1. Hf₂CN [No. 160], point defect Cᵢ⁰, 28-site supercell, all Δμ = 0 relative to the elemental phases: DFT-PBEsol E_form 1.21 eV
2. CaAlAsO [P63mc], neutral Ar interstitial, 32-atom cell, from the pure elements: DFT (r2SCAN) E_form 3.95 eV
3. Y₃Sc₂In₃N₈ [No. 8], point defect V_N⁰ (site 4 of 8), 32-site supercell, all Δμ = 0 relative to the elemental phases: DFT (r2SCAN) E_form 2.80 eV
4. Na2HOBr [P21/m], neutral Br vacancy, 30-atom cell, from the pure elements: DFT-PBEsol E_form 3.95 eV